Simulation summary

## AlNi₃Te₂ (P6₃/mmc, #194)
phonons alone in r²SCAN, at 300 K results
r2SCAN electron mean free path at 300 K: 7.2 nm

## Ni₈LaBa₂CsP₈ (P4/nmm, #129)
DFT (r2SCAN) results
cell volume per atom: 18.4 Å3/atom

## Cu₃TaTe₄ (copper tantalum telluride) (Fmm2, #42)
DFT (r2SCAN) results
density: 6.88 g cm⁻³
signed distance to the hull of all other phases (positive above): 73 meV/atom
cohesive energy Ec: 3.84 eV/atom

## Hf2TiNb3O9N3 (P21), (113) surface
DFT (r2SCAN) results
surface energy: 1.36 J/m^2

## Ga3AsS3 (Cm)
a fit to the RPA's screening (on r²SCAN's bands) results
range-separation parameter of the model dielectric function: 1.23 Å⁻¹

## PtRh₃Y₃LaSbTe₃ (R3m, #160)
r²SCAN+rVV10 results
cell volume per atom: 23.6 Å3/atom

## Hf₇Sc₈ZnN₁₆ (R-3m, #166)
DFT (r2SCAN) results
cell volume per atom: 11.4 Å3/atom

## zircon (ZrSiO₄), (100) face
DFT (r2SCAN) results
surface energy: 1.08 J/m^2

## ZrRb₂F₅ (P4/mmm, #123)
r²SCAN+rVV10 results
cell volume per atom: 20.8 Å3/atom

## Sc₃SiS₂ (Immm, #71)
DFT (r2SCAN) results
cell volume per atom: 18.7 Å3/atom

## MnY₂Te₇ (Cmcm, #63)
r²SCAN+rVV10 results
minimum principal-axis plasma energy ħω_p,min: 0.04 eV
intermediate-to-maximum principal plasma frequency ratio: 1
flat-surface absorptance averaged over the solar spectrum: 46 %
T_vis (daylight, 10 nm thick film): 70 %
plasmonic quality factor −ε1/ε2 at 633 nm: 0.00
reflectance (633 nm): 56 %

## orthorhombic GaLuO₃
DFT (r2SCAN) results
calculated E_gap: 4.71 eV

## Be₂Si₃CN₄ (Cmc2₁, #36)
hybrid DFT (HSE06) results
cell volume per atom: 8.7 Å3/atom

## GaWN3 (Cc)
HISS results
calculated bandgap energy Eg from HISS: 3.53 eV
calculated HISS minimum direct gap minus fundamental gap: 0.02 eV

## Ge₃P₇Se₃ (P2₁, #4)
hybrid DFT (HSE06) results
calculated direct gap Eg^dir: 0.83 eV

## InGa3S4 (P63/mmc)
r²SCAN+rVV10 results
magnetic moment per atom: 0.00 μ_B/atom

## SrO2 (Pna21)
Boltzmann transport at a constant relaxation time (r²SCAN's bands fitted to HSE06's, with spin-orbit coupling) results
doping-optimized n-type power factor at 600 K for a 10 fs scattering time: 70.0 μW/(cm K²)
doping-optimised n-type power factor along the most favourable axis at 600 K for a 10 fs scattering time: 192.3 μW/(cm K²)
(S²σ)_max for hole doping (CRTA, τ = 10 fs, T = 600 K): 23.6 μW/(cm K²)
doping-optimized p-type power factor along the most favorable axis at 600 K for a 10 fs scattering time: 44.1 μW/(cm K²)
conductivity effective mass m*c at 600 K for an electron concentration of 10²¹ cm⁻³: 1.81 m_e
Seebeck coefficient at 600 K and an electron concentration of 10²¹ cm⁻³ in the constant relaxation time approximation: -212 μV/K

## WBeN₂ (10-10) (P6₃mc, #186)
r²SCAN+rVV10 results
surface energy: 2.83 J/m^2

## AlSc₃O₆ (R-3, #148), temperature: 300, mass of: Al, mass: 58.9
Boltzmann equation in r²SCAN, with Al's mass set to 58.9 results
share of κ_lat due to interband phonon tunnelling at 300 K (r2SCAN, Boltzmann equation, mass substitution on one element): 4.70 %
four-phonon scattering fraction for heat-carrying modes at 300 K from the Boltzmann transport equation with r2SCAN and an altered atomic mass for one element: 2.1 %
mean free path above which phonons carry half of the heat at 300 K (Boltzmann transport equation, r²SCAN, altered mass for one element): 64.7 nm
a-axis lattice thermal conductivity κ_lat at 300 K with mass substitution on one element (r2SCAN, phonon BTE): 16.23 W m⁻¹ K⁻¹
κl,b (300 K, BTE, r2SCAN, mass substitution on one element): 16.23 W m⁻¹ K⁻¹
lattice thermal conductivity along the c axis at 300 K (BTE, r2SCAN, one element's mass modified): 14.55 W m⁻¹ K⁻¹

## LuSbPo₃ (Pnma, #62)
r²SCAN+rVV10 results
cell volume per atom: 36.6 Å3/atom

## Mn₃MgLi₂GeAs₂ (P4/nmm, #129)
DFT (r2SCAN) results
magnetic moment per atom: 0.00 μ_B/atom

## KY2CuO4 (P-3m1)
DFT (r2SCAN) results
formation enthalpy: -2.80 eV/atom

## Ga₄BeS₇ (Imm2, #44)
DFT (r2SCAN) results
shear modulus G: 31 GPa
Young's modulus of elasticity: 76 GPa

## DyCsSb₂Te₅ (Pnma, #62)
DFT (r2SCAN) results
formation enthalpy: -0.80 eV/atom